1. clean InP(110), reaction H2S → SH* + H* (dissociative adsorption), 1.47 nm² slab cell: r2SCAN+rVV10 length of the new H-P bond in the product 1.42 Å, length of the new S-In bond in the product 2.43 Å